DFT (r2SCAN) run on MgAl2O4 (P213) finished: shear modulus = 115 GPa, E = 290 GPa; vs experiment: MgAl2O4 (cubic, Fd-3m): shear modulus = 107 GPa (293 K, polycrystal average from single-crystal data); MgAl2O4 (spinel, Fd-3m): Young's modulus = 275 GPa
DFT (r2SCAN) run on tetragonal Ag7CuP8N16 (P-4, #81), (100) surface finished: surface energy σ = 1.50 J m⁻²
DFT (r2SCAN) run on Sr2CuPaO6 (P21/c) finished: enthalpy of formation = -2.80 eV atom⁻¹
DFT (r2SCAN) run on orthorhombic Zr36O37 (Amm2, #38) finished: D_calc = 6.90 g/cm^3, formation energy with respect to competing phases = 10 meV/atom, atomization energy per atom = 7.18 eV atom⁻¹, DOS at the Fermi level = 0.02 per eV per atom
DFT (r2SCAN) run on tetragonal VO(AsO4) (P4/n, #85) finished: bulk modulus B = 38 GPa
r²SCAN+rVV10 run on trigonal HgZn3Si12P3 (P-31m, #162) finished: calculated band gap = 0.40 eV
DFT (r2SCAN) run on monoclinic MgNiPt4Zn4 (P2_1/m, #11) finished: D_calc = 13.40 g/cm^3, formation energy with respect to competing phases = 22 meV/atom, atomization energy per atom = 4.10 eV atom⁻¹, DOS at the Fermi level = 0.24 per eV per atom
r²SCAN+rVV10 run on monoclinic GdMgZn2N16H32Cl8 (P2/m, #10) finished: bulk modulus B = 27 GPa
DFT (r2SCAN) run on InAl3P4 (Pmn21), (110) surface finished: surface energy σ = 0.87 J m⁻²
DFT (r2SCAN) run on rhombohedral Hg3W4S8 (R3m, #160) finished: magnetic moment = 0.00 μB/atom
r²SCAN+rVV10 run on Cd(OH)Cl (P63mc), (10-10) surface finished: CBM depth below vacuum (semi-local functional) = 4.68 eV, semilocal ionization energy = 7.77 eV
r²SCAN+rVV10 run on monoclinic PtSn2Se2 (P2_1/c, #14), without spin polarization finished: atomic volume = 24.2 Å³ per atom